First-principles data

CoNiAlSi2 (P3m1) by r2SCAN → shear modulus 102 GPa, Young's modulus 258 GPa
Tl3PS3 (R3m, no. 160) by r2SCAN+rVV10 → shear modulus 9 GPa, Young's modulus 24 GPa
LiBe2BO4 (I-42m, no. 121) by r2SCAN → shear modulus 138 GPa, Young's modulus 339 GPa
PrNi2Ge2 (I4/mmm) by PBE → shear modulus 48.6 GPa, Young's modulus 127 GPa
TaRe (Pm-3m), no spin by r2SCAN → shear modulus 160 GPa, Young's modulus 407 GPa
HfBeSi (P63/mmc) by PBE → shear modulus 118.5 GPa, Young's modulus 280 GPa
La3Ni2B2N3 (I4/mmm) by PBE → shear modulus 65 GPa, Young's modulus 169 GPa
Sm4ThCo2B6 (R-3m, no. 166) by r2SCAN → shear modulus 74.4 GPa, Young's modulus 180 GPa
Li3AlB2C2 (P3m1, no. 156) by r2SCAN → shear modulus 85 GPa, Young's modulus 205 GPa
Hf2FeCo3Si4 (P-4m2, no. 115) by r2SCAN → shear modulus 118.4 GPa, Young's modulus 298 GPa
Ni5Be2Al (P4/mmm, no. 123) by r2SCAN → shear modulus 103 GPa, Young's modulus 263 GPa
Ti3InN (Pm-3m, no. 221) by r2SCAN → shear modulus 68.6 GPa, Young's modulus 179 GPa
RbScO2 (P63/mmc, no. 194) by r2SCAN+rVV10 → shear modulus 65 GPa, Young's modulus 164 GPa
Sr2LuNbO6 (P21/c, no. 14) by r2SCAN → shear modulus 84 GPa, Young's modulus 213 GPa
Rb2NaGaBi2 (Ibam, no. 72) by r2SCAN+rVV10 → shear modulus 10 GPa, Young's modulus 25 GPa
CrIr3 (Pm-3m, no. 221) by PBE → shear modulus 217.2 GPa, Young's modulus 528 GPa
CdZnTe2 (I-42d) by r2SCAN → shear modulus 19 GPa, Young's modulus 50 GPa
Ti3SnV2S4 (P-6m2, no. 187) by PBE → shear modulus 85 GPa, Young's modulus 209 GPa
MgCu2Ga (Fm-3m, no. 225) by PBE → shear modulus 33.1 GPa, Young's modulus 89 GPa
VCr2B2C (Cmmm, no. 65), without spin polarization by r2SCAN → shear modulus 215 GPa, Young's modulus 526 GPa
GdIn3 (Pm-3m) by r2SCAN → shear modulus 31 GPa, Young's modulus 78 GPa
Cs2CdGeTe4 (I-42m, no. 121) by r2SCAN → shear modulus 8 GPa, Young's modulus 21 GPa
W2FeB2 (P4/mbm, no. 127) by r2SCAN → shear modulus 198 GPa, Young's modulus 492 GPa
Hf2Al4C5 (R-3m, no. 166) by r2SCAN → shear modulus 144.3 GPa, Young's modulus 348 GPa